## SrCaCuAu in Amm2
r2SCAN results
plasma energy: 4.25 eV
root mean square (RMS) electron velocity on the Fermi surface: 5.53 ×10⁵ m/s
ρ·λ: 16.9 ×10⁻¹⁶ Ω m²
minimum plasma energy ħω_p: 3.55 eV
largest principal value of ω_p: 5.04 eV
resistivity–mean free path product along the best axis: 13.1 ×10⁻¹⁶ Ω m²

## Mn2PtTe6 in P-31m
r²SCAN+rVV10 results
plasma energy: 2.99 eV
root mean square (RMS) electron velocity on the Fermi surface: 4.70 ×10⁵ m/s
ρ·λ: 28.4 ×10⁻¹⁶ Ω m²
minimum plasma energy ħω_p: 2.83 eV
largest principal value of ω_p: 3.28 eV
resistivity–mean free path product along the best axis: 25.0 ×10⁻¹⁶ Ω m²

## Sc4Ni2Ga5 in P2/m
r2SCAN results
plasma energy: 4.04 eV
root mean square (RMS) electron velocity on the Fermi surface: 4.56 ×10⁵ m/s
ρ·λ: 14.9 ×10⁻¹⁶ Ω m²
minimum plasma energy ħω_p: 2.83 eV
largest principal value of ω_p: 5.45 eV
resistivity–mean free path product along the best axis: 8.86 ×10⁻¹⁶ Ω m²

## SrIr2PdGa4 in R-3m
r2SCAN results
plasma energy: 4.70 eV
root mean square (RMS) electron velocity on the Fermi surface: 6.55 ×10⁵ m/s
ρ·λ: 16.9 ×10⁻¹⁶ Ω m²
minimum plasma energy ħω_p: 2.01 eV
largest principal value of ω_p: 5.58 eV
resistivity–mean free path product along the best axis: 12.7 ×10⁻¹⁶ Ω m²

## ScMgZnGa in F-43m
r2SCAN results
plasma energy: 4.45 eV
root mean square (RMS) electron velocity on the Fermi surface: 7.23 ×10⁵ m/s
ρ·λ: 18.9 ×10⁻¹⁶ Ω m²

## Ni2Cu2Zn in C2/m
r2SCAN results
plasma energy: 5.78 eV
root mean square (RMS) electron velocity on the Fermi surface: 4.96 ×10⁵ m/s
ρ·λ: 7.99 ×10⁻¹⁶ Ω m²
minimum plasma energy ħω_p: 5.57 eV
largest principal value of ω_p: 6.11 eV
resistivity–mean free path product along the best axis: 7.63 ×10⁻¹⁶ Ω m²

## Zr2Ir2Ge in C2/c
r2SCAN results
plasma energy: 2.47 eV
root mean square (RMS) electron velocity on the Fermi surface: 3.07 ×10⁵ m/s
ρ·λ: 26.5 ×10⁻¹⁶ Ω m²
minimum plasma energy ħω_p: 1.89 eV
largest principal value of ω_p: 2.88 eV
resistivity–mean free path product along the best axis: 20.9 ×10⁻¹⁶ Ω m²

## Ga13Sn3 in Amm2
r2SCAN results
plasma energy: 6.80 eV
root mean square (RMS) electron velocity on the Fermi surface: 9.69 ×10⁵ m/s
ρ·λ: 11.3 ×10⁻¹⁶ Ω m²
minimum plasma energy ħω_p: 6.50 eV
largest principal value of ω_p: 6.98 eV
resistivity–mean free path product along the best axis: 10.7 ×10⁻¹⁶ Ω m²

## LaAgZn2 in Fm-3m
r2SCAN results
plasma energy: 3.55 eV
root mean square (RMS) electron velocity on the Fermi surface: 5.19 ×10⁵ m/s
ρ·λ: 21.6 ×10⁻¹⁶ Ω m²

## BaSrPt2Ga2 in P-3m1
r2SCAN results
plasma energy: 4.51 eV
root mean square (RMS) electron velocity on the Fermi surface: 6.19 ×10⁵ m/s
ρ·λ: 16.8 ×10⁻¹⁶ Ω m²
minimum plasma energy ħω_p: 2.69 eV
largest principal value of ω_p: 5.18 eV
resistivity–mean free path product along the best axis: 13.4 ×10⁻¹⁶ Ω m²

## Zr2MoCu in Fm-3m
r2SCAN results
plasma energy: 4.74 eV
root mean square (RMS) electron velocity on the Fermi surface: 4.74 ×10⁵ m/s
ρ·λ: 10.6 ×10⁻¹⁶ Ω m²

## Ag3(AsO4)2 in P-1
r2SCAN results
plasma energy: 1.37 eV
root mean square (RMS) electron velocity on the Fermi surface: 2.54 ×10⁵ m/s
ρ·λ: 70.5 ×10⁻¹⁶ Ω m²
minimum plasma energy ħω_p: 0.61 eV
largest principal value of ω_p: 1.91 eV
resistivity–mean free path product along the best axis: 40.0 ×10⁻¹⁶ Ω m²

## Ti3Rh2Ga3 in P-62m
r2SCAN results
plasma energy: 2.55 eV
root mean square (RMS) electron velocity on the Fermi surface: 3.01 ×10⁵ m/s
ρ·λ: 25.1 ×10⁻¹⁶ Ω m²
minimum plasma energy ħω_p: 1.99 eV
largest principal value of ω_p: 3.40 eV
resistivity–mean free path product along the best axis: 15.3 ×10⁻¹⁶ Ω m²

## Mn2Co in Imma
r2SCAN results
plasma energy: 3.15 eV
root mean square (RMS) electron velocity on the Fermi surface: 3.08 ×10⁵ m/s
ρ·λ: 17.5 ×10⁻¹⁶ Ω m²
minimum plasma energy ħω_p: 1.79 eV
largest principal value of ω_p: 4.08 eV
resistivity–mean free path product along the best axis: 10.3 ×10⁻¹⁶ Ω m²

## Pd8Au in I4/mmm
r2SCAN results
plasma energy: 5.90 eV
root mean square (RMS) electron velocity on the Fermi surface: 3.55 ×10⁵ m/s
ρ·λ: 6.92 ×10⁻¹⁶ Ω m²
minimum plasma energy ħω_p: 5.90 eV
largest principal value of ω_p: 5.91 eV
resistivity–mean free path product along the best axis: 6.80 ×10⁻¹⁶ Ω m²

## Ca3Ag2Sn3 in Cmcm
r2SCAN results
plasma energy: 3.26 eV
root mean square (RMS) electron velocity on the Fermi surface: 5.34 ×10⁵ m/s
ρ·λ: 25.9 ×10⁻¹⁶ Ω m²
minimum plasma energy ħω_p: 2.78 eV
largest principal value of ω_p: 4.03 eV
resistivity–mean free path product along the best axis: 16.9 ×10⁻¹⁶ Ω m²

## NbCr4Sn in F-43m
r2SCAN results
plasma energy: 4.38 eV
root mean square (RMS) electron velocity on the Fermi surface: 4.30 ×10⁵ m/s
ρ·λ: 11.2 ×10⁻¹⁶ Ω m²

## La4SnSb2 in I-42d
r²SCAN+rVV10 results
plasma energy: 1.86 eV
root mean square (RMS) electron velocity on the Fermi surface: 2.02 ×10⁵ m/s
ρ·λ: 30.9 ×10⁻¹⁶ Ω m²
minimum plasma energy ħω_p: 1.84 eV
largest principal value of ω_p: 1.90 eV
resistivity–mean free path product along the best axis: 30.3 ×10⁻¹⁶ Ω m²

## ZrTiAsP in P63mc
r2SCAN results
plasma energy: 2.65 eV
root mean square (RMS) electron velocity on the Fermi surface: 3.86 ×10⁵ m/s
ρ·λ: 29.0 ×10⁻¹⁶ Ω m²
minimum plasma energy ħω_p: 2.01 eV
largest principal value of ω_p: 2.92 eV
resistivity–mean free path product along the best axis: 24.9 ×10⁻¹⁶ Ω m²

## Ca2PdIn3 in P63/mmc
r2SCAN results
plasma energy: 4.02 eV
root mean square (RMS) electron velocity on the Fermi surface: 6.31 ×10⁵ m/s
ρ·λ: 20.4 ×10⁻¹⁶ Ω m²
minimum plasma energy ħω_p: 3.64 eV
largest principal value of ω_p: 4.20 eV
resistivity–mean free path product along the best axis: 20.1 ×10⁻¹⁶ Ω m²

## FePd4In in C2/m
r2SCAN results
plasma energy: 5.36 eV
root mean square (RMS) electron velocity on the Fermi surface: 5.67 ×10⁵ m/s
ρ·λ: 11.8 ×10⁻¹⁶ Ω m²
minimum plasma energy ħω_p: 4.94 eV
largest principal value of ω_p: 5.64 eV
resistivity–mean free path product along the best axis: 9.99 ×10⁻¹⁶ Ω m²

## Ba2Au5In3 in P-4m2
r2SCAN results
plasma energy: 4.25 eV
root mean square (RMS) electron velocity on the Fermi surface: 7.36 ×10⁵ m/s
ρ·λ: 21.6 ×10⁻¹⁶ Ω m²
minimum plasma energy ħω_p: 2.28 eV
largest principal value of ω_p: 4.95 eV
resistivity–mean free path product along the best axis: 16.4 ×10⁻¹⁶ Ω m²

## CaY3Ag2 in Pmc21
r2SCAN results
plasma energy: 2.00 eV
root mean square (RMS) electron velocity on the Fermi surface: 2.16 ×10⁵ m/s
ρ·λ: 29.1 ×10⁻¹⁶ Ω m²
minimum plasma energy ħω_p: 1.39 eV
largest principal value of ω_p: 2.82 eV
resistivity–mean free path product along the best axis: 15.6 ×10⁻¹⁶ Ω m²

## YbB2C in P42/mbc
r2SCAN results
plasma energy: 1.17 eV
root mean square (RMS) electron velocity on the Fermi surface: 1.34 ×10⁵ m/s
ρ·λ: 54.5 ×10⁻¹⁶ Ω m²
minimum plasma energy ħω_p: 0.94 eV
largest principal value of ω_p: 1.28 eV
resistivity–mean free path product along the best axis: 50.5 ×10⁻¹⁶ Ω m²

## Ni4Au2Sn7 in C2/m
r2SCAN results
plasma energy: 4.79 eV
root mean square (RMS) electron velocity on the Fermi surface: 7.00 ×10⁵ m/s
ρ·λ: 15.9 ×10⁻¹⁶ Ω m²
minimum plasma energy ħω_p: 3.18 eV
largest principal value of ω_p: 5.96 eV
resistivity–mean free path product along the best axis: 10.8 ×10⁻¹⁶ Ω m²

## ThCr2Si2-type ScCo2Si2
r2SCAN results
plasma energy: 4.14 eV
root mean square (RMS) electron velocity on the Fermi surface: 4.61 ×10⁵ m/s
ρ·λ: 14.4 ×10⁻¹⁶ Ω m²
minimum plasma energy ħω_p: 3.54 eV
largest principal value of ω_p: 5.13 eV
resistivity–mean free path product along the best axis: 10.4 ×10⁻¹⁶ Ω m²

## TiRhGe in Pnma
r2SCAN results
plasma energy: 2.86 eV
root mean square (RMS) electron velocity on the Fermi surface: 2.49 ×10⁵ m/s
ρ·λ: 15.5 ×10⁻¹⁶ Ω m²
minimum plasma energy ħω_p: 2.37 eV
largest principal value of ω_p: 3.22 eV
resistivity–mean free path product along the best axis: 12.6 ×10⁻¹⁶ Ω m²

## Zr6VGa2 in P-62m
r2SCAN results
plasma energy: 2.65 eV
root mean square (RMS) electron velocity on the Fermi surface: 2.51 ×10⁵ m/s
ρ·λ: 19.6 ×10⁻¹⁶ Ω m²
minimum plasma energy ħω_p: 2.49 eV
largest principal value of ω_p: 2.93 eV
resistivity–mean free path product along the best axis: 15.0 ×10⁻¹⁶ Ω m²

## ScNi4Ga2 in Fmmm
r2SCAN results
plasma energy: 4.17 eV
root mean square (RMS) electron velocity on the Fermi surface: 3.43 ×10⁵ m/s
ρ·λ: 10.5 ×10⁻¹⁶ Ω m²
minimum plasma energy ħω_p: 3.61 eV
largest principal value of ω_p: 4.72 eV
resistivity–mean free path product along the best axis: 9.00 ×10⁻¹⁶ Ω m²

## ScZr3C4 in P2/c
r2SCAN results
plasma energy: 4.79 eV
root mean square (RMS) electron velocity on the Fermi surface: 6.29 ×10⁵ m/s
ρ·λ: 14.0 ×10⁻¹⁶ Ω m²
minimum plasma energy ħω_p: 4.68 eV
largest principal value of ω_p: 4.88 eV
resistivity–mean free path product along the best axis: 13.8 ×10⁻¹⁶ Ω m²

## NbWMoMn in F-43m
r2SCAN results
plasma energy: 3.22 eV
root mean square (RMS) electron velocity on the Fermi surface: 4.18 ×10⁵ m/s
ρ·λ: 22.3 ×10⁻¹⁶ Ω m²

## La5Al5Sn in P-6m2
r2SCAN results
plasma energy: 2.12 eV
root mean square (RMS) electron velocity on the Fermi surface: 2.43 ×10⁵ m/s
ρ·λ: 29.7 ×10⁻¹⁶ Ω m²
minimum plasma energy ħω_p: 1.95 eV
largest principal value of ω_p: 2.20 eV
resistivity–mean free path product along the best axis: 28.8 ×10⁻¹⁶ Ω m²